First-principles data

| formula | case | theory | remark | result |
|---|---|---|---|---|
| aqueous silicon–hydrogen bond oxidation in the Si(SiH3)2(OH)–H cluster model of Si with H2O2 as the oxidizer | 3 extra explicit H2O, [etchant] = 1 M, multistep oxidation pathway | r2SCAN-D4/SMD//B3LYP-D4 | this method missed its lab check | Gibbs energy of the intermediate relative to the separated reactants (adduct, 25 °C) 60.7 kJ/mol; Gibbs energy of the second transition state relative to the separated reactants (H-O forms, Si-H breaks, O-O breaks and H transfer, 25 °C) 71.3 kJ/mol |
| acid hydrolysis of the Ga–As bond in the GaAs cluster model GaCl2(H2O)-AsH2 by aqueous H3O⁺ | microsolvated by 3 additional H2O, c(etchant) = 1 mol/L, bond hydrolysis | LC-ωPBE-D3(BJ)/SMD//B3LYP-D4 | this method missed its lab check; includes the metal's uptake of water; the metal may hold too few waters | Gibbs energy of the intermediate relative to the separated reactants (with the bond whole and no new group other than water on the metal, 25 °C) 22.2 kJ/mol |
| the aqueous oxidation of the Ge-Si bond of Ge(GeH3)(SiH3)(OH)-SiH3 (a cluster model of SiGe) by peracetic acid | 3 further explicit waters, etchant at 1 mol/L, multistep oxidation | ωB97M-V/SMD//B3LYP-D4 | this method missed its lab check | Gibbs energy of the intermediate relative to the separated reactants (with the bond whole, 25 °C) 56.1 kJ/mol; Gibbs energy of the second transition state relative to the separated reactants (Ge-O forms, Ge-Si breaks and O-O breaks, 25 °C) 69.3 kJ/mol |
| the aqueous cleavage of the Si-O bond of Si(OH)3-OPO(OH)2 (a cluster model of phosphosilicate glass) by HF | 3 further explicit waters, etchant at 1 mol/L, associative path | r2SCAN-D4/SMD//B3LYP-D4 | this method missed its lab check | Gibbs energy of the intermediate relative to the separated reactants (adduct, 25 °C) -30.6 kJ/mol |
| Si–N bond cleavage in the silicon nitride cluster model Si(OH)3-NHSiH3 by HF with H3PO4 in aqueous solution | 3 additional explicit water molecules, 1 M preassociated etchant, associative pathway | PBE0-D3(BJ)/SMD//B3LYP-D4 | this method missed its lab check | Gibbs energy of the intermediate relative to the separated reactants (adduct, 25 °C) -18.2 kJ/mol |
| cleavage of the Ga–As bond by aqueous OH⁻ in the Ga(OH)2(H2O)-AsH2 cluster model of GaAs | cluster-continuum, 1 added explicit waters, etchant at 1 M, hydrolysis path | PBE0-D3(BJ)/SMD//B3LYP-D4 | this method missed its lab check; includes the metal's uptake of water; the metal may hold too few waters; with so few waters the separated reactants lie too high, so the etchant seems too reactive | Gibbs energy of the intermediate relative to the separated reactants (with the bond broken and no new group other than water on the metal, 25 °C) 3.4 kJ/mol |
| H3PO4-mediated W–O bond scission in the WO3 model cluster WO2(OH)-OWO2OH in water | microsolvated by 3 extra waters, 1 mol/L etchant, metal binds the entering ligand first | r2SCAN-D4/SMD//B3LYP-D4 | this method missed its lab check; includes the metal's uptake of water; the metal may hold too few waters; forms with a further bridge, which can be much lower, were left out | Gibbs energy of the intermediate relative to the separated reactants (with the bond whole and a new group other than water on the metal, 25 °C) -51.1 kJ/mol; Gibbs energy of the second transition state relative to the separated reactants (W-O breaks, 25 °C) -2.2 kJ/mol; Gibbs energy of the product complex relative to the separated reactants (25 °C) -31.3 kJ/mol |
| H3PO4-mediated Si–O bond scission in the SiO2 model cluster Si(OH)2F-OSiH3 in water | plus 3 explicit H2O, etchant conc. 1 M, proceeding associatively | ωB97M-V/C-PCM//B3LYP-D4 | this method missed its lab check | Gibbs energy of the intermediate relative to the separated reactants (adduct, 25 °C) 22.9 kJ/mol |